Computed values

At the r2SCAN meta-GGA level, 3R-calcium disilicide (remark: doubtful) shows an ab-plane unscreened plasma frequency of 1.818 eV.